Computed values

Compound  Space group  System  Method  Remark  Result
hexagonal V2AlC  P63/mmc, #194  diffusion of interstitial Re  PBEsol on r2SCAN geometries  not checked against measurements  barrier to migration parallel to the (001) plane 0.72 eV; E_m (3D), upper bound 4.87 eV; dissolution energy of Re at the rate-limiting saddle point (reference: bulk rhenium) 4.96 eV
cubic ScAl  Pm-3m, #221  Au diffusion by exchange with a vacancy, Al-site substitutional–vacancy pair, vacancy also on the Al site  PBEsol on r2SCAN geometries  not checked against measurements; the whole cell distorts, so it may depend on the cell's size; an upper bound; activation energies built on it missed their lab check  migration barrier in all three dimensions 2.62 eV; energy of the highest solute–vacancy exchange transition state above the lowest-energy solute–vacancy pair 1.81 eV
diffusion of the pair of substitutional S and a vacancy on Ni sites along the (101) twin boundary in MnP-type NiSi  -  -  DFT-r2SCAN  not checked against measurements; a lower path may exist  [010] migration barrier 2.08 eV; [-101] migration barrier 2.01 eV; lowest activation energy for migration along the boundary minus that in the bulk -0.13 eV; migration barrier in the easiest direction minus the bulk's, plus the segregation energy -1.95 eV
orthorhombic Ni2Si  Pnma, #62  Mn diffusion by exchange with a vacancy, Ni-substitutional, in a pair with V_Ni, axes chosen so that c > a > b  PBEsol on r2SCAN geometries  not checked against measurements; activation energies built on it missed their lab check  migration barrier E_m (∥ [010]) 1.43 eV; upper estimate of the hopping barrier for two-dimensional migration within the (100) plane 1.63 eV; E_m (3D), upper bound 1.83 eV; energy of the highest solute–vacancy exchange transition state above the lowest-energy solute–vacancy pair 1.83 eV